Calculated properties

We ran r2SCAN on Sc5Co2Ge [I4/mcm] and found that its maximum integrated spin magnetization within an atomic sphere is 0.99 μB and its energy difference E<sub>non</sub>-AM − E<sub>AM</sub> between the most stable non-altermagnetic and altermagnetic orders is -22 meV per magnetic atom.